First-principles data

According to GGA-PBEsol, InScO₃ in Pna2₁ has a directionally averaged hole effective mass (harmonic mean) of 2.062 m₀, a Hill shear modulus of 76.57 GPa, a Young's modulus (Voigt–Reuss–Hill average) of 201.3 GPa, a frequency of the highest optical mode at Γ in the computed cell of 618.3 cm^-1, an isotropic Poisson ratio (VRH) of 0.314 and a longitudinal wave velocity of the polycrystalline aggregate of 6.935 km s⁻¹.
At the PBE0 level, half-Heusler RuVSb in F-43m shows a calculated smallest valence-to-conduction band gap at the same k-point of 2.521 eV.